Computed values

* Hf2Al [No. 194]: RPA@r²SCAN E_f -0.26 eV/atom
* Zn2Sn2As3Sb [No. 5]: MACE-MPA-0 (machine-learned potential) E_f -0.15 eV/atom
* TlCu2InCl6 [No. 148]: LDA E_f -0.93 eV/atom
* SnGe2SiS8 [P-4]: PBEsol E_f -0.42 eV/atom
* CuAl7 [No. 12]: PET-OMat-S (machine-learned potential) E_f -0.01 eV/atom
* Ga4SnSb2Se [I-42m]: PBEsol E_f -0.15 eV/atom
* TiTa3N4 [P-6m2]: r²SCAN-L E_f -1.20 eV/atom
* Ba2SrPbPt2O6 [No. 8]: SCAN+rVV10 (remark: doubtful: it includes the strain energy of another functional's geometry) E_f -1.96 eV/atom
* KLiCdTe2 [No. 119]: r2SCAN E_f -1.02 eV/atom
* BaSrHf2O6 [No. 146]: LDA E_f -3.70 eV/atom
* zinc pyroarsenate [No. 15]: PBEsol E_f -1.35 eV/atom
* AgSbSn2 [P4/mmm]: r2SCAN E_f 0.25 eV/atom
* LiPbIrH6 [No. 216]: RPA@r²SCAN E_f -0.09 eV/atom
* La2Cr2O3Te2 [No. 139]: r2SCAN (remark: not the ground state) E_f -2.24 eV/atom
* Ca2AuN [R-3m]: HSE06 E_f -0.72 eV/atom
* In6Sb3Te2Se [No. 12]: TPSS (remark: doubtful: it includes the strain energy of another functional's geometry) E_f -0.18 eV/atom